B20 GaPd by phonons alone in r2SCAN, at 300 K -> electron MFP at room temperature from r²SCAN 12.0 nm
cubic LiMgPtSb in F-43m by phonons alone in r2SCAN, at 300 K -> electron MFP at room temperature from r²SCAN 15.3 nm
orthorhombic Pb2Yb in Cmmm by phonons alone in r2SCAN, at 300 K -> electron MFP at room temperature from r²SCAN 6.9 nm
cubic CPbY3 in Pm-3m by phonons alone in r2SCAN, at 300 K -> electron MFP at room temperature from r²SCAN 6.7 nm
hexagonal Be3Cu2Zr in P6/mmm by phonons alone in r2SCAN, at 300 K -> electron MFP at room temperature from r²SCAN 9.3 nm
YAuIn in P-62m by phonons alone in r2SCAN, at 300 K -> electron MFP at room temperature from r²SCAN 7.9 nm
rhombohedral HLi2Pt in R-3m by phonons alone in r2SCAN, at 300 K -> electron MFP at room temperature from r²SCAN 23.2 nm
orthorhombic BaIr4KSb4 in Cmmm by phonons alone in r2SCAN, at 300 K -> electron MFP at room temperature from r²SCAN 4.5 nm
orthorhombic La4PtZn in Pmn2_1 by phonons alone in r2SCAN, at 300 K -> electron MFP at room temperature from r²SCAN 1.2 nm
LuScS2 in R-3m by phonons alone in r2SCAN, at 300 K -> electron MFP at room temperature from r²SCAN 2.8 nm
rhombohedral BaCu2Ga in R-3m by phonons alone in r2SCAN, at 300 K -> electron MFP at room temperature from r²SCAN 6.3 nm
tetragonal H2MgSc2 in I4/mmm by phonons alone in r2SCAN, at 300 K -> electron MFP at room temperature from r²SCAN 9.3 nm
tetragonal LiNa2Sn3 in I4_1/amd by phonons alone in r2SCAN, at 300 K -> electron MFP at room temperature from r²SCAN 6.7 nm
tetragonal H4NbTi in P4/mmm by phonons alone in r2SCAN, at 300 K -> electron MFP at room temperature from r²SCAN 5.1 nm
tetragonal BaInPb2Zn in I4mm by phonons alone in r2SCAN, at 300 K -> electron MFP at room temperature from r²SCAN 11.0 nm
tetragonal Al5Rh in I4/mcm by phonons alone in r2SCAN, at 300 K -> electron MFP at room temperature from r²SCAN 6.8 nm